DFT results

Formula, Case, Theory, Remark, Bond dissociation energy at 0 K [eV]
the gas-phase dissociation CuCp2 → CuCp + Cp, -, PBE0-D3(BJ)//ωB97X-D3(BJ), not checked against measurements, 2.09
FeOBr2 → FeOBr + Br (gas phase), -, CCSD(T)//ωB97X-D3(BJ), not checked against measurements; some of this molecule's thresholds have a large triples correction, 1.73
the gas-phase dissociation NbO(OH) → NbO + OH, -, B2GP-PLYP-D3(BJ)//ωB97X-D3(BJ), not checked against measurements, 4.68
cleavage of the YCl3–C2H4 bond in gas-phase YCl3(C2H4), -, CCSD(T)//ωB97X-D3(BJ), not checked against measurements, 0.81
gas-phase dissociation tBuNH2 → NHtBu + H, parent molecule: tert-butylamine, B2GP-PLYP-D3(BJ)//ωB97X-D3(BJ), not checked against measurements, 4.18
the gas-phase dissociation GeMeI3 → GeMeI2 + I, -, r2SCAN-D4//ωB97X-D3(BJ), not checked against measurements, 2.51
the gas-phase dissociation BuPO3H2 → CH2CH2P(O)(OH)2 + C2H5, parent molecule: butylphosphonic acid, ωB97M-V//ωB97X-D3(BJ), not checked against measurements, 3.74
reaction HSCH2CH2SH(g) → 2 CH2SH(g), "parent molecule: 1,2-ethanedithiol", ωB97M-V//ωB97X-D3(BJ), not checked against measurements, 3.28
CBrI → CBr + I (gas phase), -, PBE0-D3(BJ)//ωB97X-D3(BJ), not checked against measurements, 2.09
cleavage of the Si(NCO)3–NCO bond in gas-phase Si(NCO)4, -, r2SCAN-D4//ωB97X-D3(BJ), not checked against measurements, 5.07
gas-phase dissociation CH3CF2 → CH2=CF2 + H, "parent molecule: 1,1-difluoroethyl radical", PBE0-D3(BJ)//ωB97X-D3(BJ), not checked against measurements, 1.77
gas-phase dissociation AlMePh → AlPh + CH3, -, PBE0-D3(BJ)//ωB97X-D3(BJ), not checked against measurements, 1.97
gas-phase dissociation GeCl3(NEt2) → GeCl3 + NEt2, -, B2GP-PLYP-D3(BJ)//ωB97X-D3(BJ), not checked against measurements, 3.15
gas-phase dissociation MgH(tBu) → MgH + tBu, -, ωB97M-V//ωB97X-D3(BJ), not checked against measurements, 2.09
the gas-phase dissociation Hf(SH)4 → Hf(SH)3 + SH, -, r2SCAN-D4//ωB97X-D3(BJ), not checked against measurements, 4.08
gas-phase dissociation IrCp(CO)(CNMe) → Ir(CO)(CNMe) + Cp, CNMe: methyl isocyanide, PBE0-D3(BJ)//ωB97X-D3(BJ), not checked against measurements, 3.85
gas-phase dissociation IrMe(CO)3 → IrMe(CO)2 + CO, -, B2GP-PLYP-D3(BJ)//ωB97X-D3(BJ), not checked against measurements, 1.96
gas-phase dissociation SiF2(OSiMe3) → SiF(OSiMe3) + F, -, r2SCAN-D4//ωB97X-D3(BJ), not checked against measurements, 4.86
gas-phase dissociation ZrMeF → ZrF + CH3, -, PBE0-D3(BJ)//ωB97X-D3(BJ), not checked against measurements; a ground state's spin is unsure, 3.17
CH2FCF2 → CH2FCF + F (gas phase), "parent molecule: 1,1,2-trifluoroethyl radical", B2GP-PLYP-D3(BJ)//ωB97X-D3(BJ), not checked against measurements, 4.63
gas-phase dissociation n-C5H12 → CH3CH2CH2CH2CH2 + H, parent molecule: pentane, r2SCAN-D4//ωB97X-D3(BJ), not checked against measurements, 4.07
reaction H2S2(g) → 2 SH(g), parent molecule: disulfane, PBE0-D3(BJ)//ωB97X-D3(BJ), not checked against measurements, 2.71
gas-phase dissociation guan → (CH3)2NCNCH(CH3)2 + NiPr, "parent molecule: the neutral radical of the N,N'-diisopropyl-2-dimethylamidoguanidinato ligand", ωB97M-V//ωB97X-D3(BJ), not checked against measurements, 3.32
C2F3I → C2F3 + I (gas phase), parent molecule: trifluoroiodoethylene, r2SCAN-D4//ωB97X-D3(BJ), not checked against measurements, 2.77